interstitially incorporated Li in amorphous ZrSiO4, charge +1, mean over cells; r²SCAN (remark: a learned potential made the glass); Bader atomic charge of Li at the migration starting point: 0.92 e; initial-state total magnetic moment for migration: 0 μB; first-neighbor distance of Li at the starting point of the migration path: 1.96 angstrom; host strain energy at the start of the migration path: 0.69 eV
cubic indium oxide, (N_O–v_O) defect complex, charge +1, atom: In with 4 O at 2.08 to 2.24 Å and 1 N at 2.10 Å, 2.1 Å from the defect; r²SCAN; net Bader charge on In in the ground state: 1.73 e; change in In Bader charge relative to the perfect crystal: -0.20 e
EtCpH adsorbed on Co/Si-terminated CoSi2(110), EtCpH: 1-ethylcyclopentadiene; RPBE//rev-vdW-DF2 (remark: the same calculation in rev-vdW-DF2 missed its lab check); chemisorption or physisorption energy (negative if bound): 0.16 eV; ΔE_form (ref. CH4(g) and H2(g)): 8.11 eV
hydrogenated amorphous silicon carbonitride (SiCN:H) with 39% H (modelled as Si36N22C28H54), reaction Si-C + H2 → Si-H + H-C of one molecule with one Si-C bond, at one 1.89 Å bond picked for a low product, with the attacked Si bonded to 1 H, 1 N and 2 C, and the leaving C to 1 H and 3 Si at angles of 90°, 110° and 146° to the bond, before the molecule comes; r2SCAN+rVV10 (remark: the glass is a bond-switching model); net atomic charge on the attacked Si (Bader): 2.83 e; Bader charge q(C) of the leaving atom: -2.11 e
initially clean Ni(100) after adsorption of 12.5 S atoms per nm², removal of one surface atom as Ni(g), 0.96 nm² cell; r2SCAN+rVV10 (remark: not checked against measurements; a rebuilt layer, which a real surface needn't reach; an upper bound; this coverage is unstable against its neighbours, or a lower structure was missed); removal energy at the easiest site found, with any ligands taken from the surface: 5.43 eV
low-density amorphous InGaZnO4 (5.53 g/cm³), In atom (bonded to 5 O at 2.07 to 2.18 Å), defect-free, quenched sample 7; r2SCAN with semicore states (remark: such values missed their lab check, which had only other elements; a learned potential made the glass); quadrupole coupling constant C_Q of ¹¹⁵In: 306 MHz
gas-phase abstraction reaction of SiH2I2 with CH3 to give SiH2I and CH3I; collision-limit rate theory on PBE0-D3(BJ)//ωB97X-D3(BJ) (remark: no saddle was found, and the real rate may be far lower; a second search found a slower path, over a saddle); upper bound on log10 k_HPL at 100 °C (k in cm³/molecule/s): -17.6; upper bound on log10 k_HPL at 200 °C (k in cm³/molecule/s): -15.7; upper bound on log10 k_HPL at 300 °C (k in cm³/molecule/s): -14.5; upper bound on log10 k_HPL at 400 °C (k in cm³/molecule/s): -13.6
clean TiN(100) surface, O atom (bonded to C; O-C 1.14 Å) of intact adsorbed W(CO)6, coverage 0.86 per nm²; r2SCAN on r2SCAN+rVV10 geometries (remark: a charge-transfer final state, so the main line may lie higher); final-state Bader charge of O, including the core-hole charge: -0.74 e; screening electrons gained by the adsorbate with the core hole (Bader count, which overstates charge transfer): 0.96
transition state for gas-phase addition of Si2H6 to MoO2F2 to form MoO(SiH3O)(SiH3)F2, singlet path; ωB97X-D3(BJ); magnitude of the imaginary vibrational frequency: 255 cm⁻¹; r_Mo–Si (extra reactant–reactant bond): 2.84 angstrom; Mo-Si MBO (additional reactant–reactant bond): 0.31; total Hirshfeld charge of the reactant 1 fragment: -0.11 e
clean Ru(0001), bis(ethylcyclopentadienyl)ruthenium adsorbed on a full inhibitor layer of benzenethiol (bound by PhSH → C6H5* + S* + ½ H2; 1.9 per nm²), less one molecule per cell,, 1.57 nm² cell, gas at 10 Pa; transition-state theory on r2SCAN+rVV10 (remark: not checked against measurements; the inhibitors move aside, over an unknown barrier; with estimated vibrations); log10 of the fractional coverage of physisorbed or chemisorbed intact molecules in equilibrium with the gas at 250 °C, not counting reactions: 0.0
cleavage of the Ga–O bond of the gallium silicate cluster model Ga(OH)2(H2O)-OSi(OH)3 by HF2⁻ in water, 3 further explicit waters, etchant at 1 mol/L, a path on which the metal first binds the new group; LC-ωPBE-D3(BJ)/SMD//B3LYP-D4 (remark: this method missed its lab check; the change with temperature is unreliable; the metal has fewer neighbors than in many solids, so may react far more easily than its film; the metal may hold too few waters; ωB97M-V's barriers on metals are below measured ones; forms with a further bridge, which can be much lower, were left out); decadic logarithm of the Eyring–Polanyi rate per bond in s⁻¹ at 80 °C with etchant at 1 mol dm⁻³: 7.7
antipolar o-HfO2 (Pbca) with 18.8% Sb cation substitution compensated by 4.69% vacancies on the O sublattice, stress-free, one quasi-random Hf26Sb6O61 cell; r2SCAN+rVV10 (remark: a more distorted form of the stress-free antipolar phase is lower); effective coordination number of antimony: 4.6; average bond length lav of Sb: 2.148 angstrom; effective coordination number of hafnium: 6.6; average bond length lav of Hf: 2.131 angstrom; effective coordination number of oxygen: 3.3; average bond length lav of O: 2.131 angstrom